r2SCAN-D4//ωB97X-D3(BJ) gives the gas-phase dissociative electron attachment e⁻ + GeCl3(OiPr) → GeCl2(OiPr)⁻ + Cl (remark: not checked against measurements) a thermochemical threshold energy at 0 K of 0.39 eV.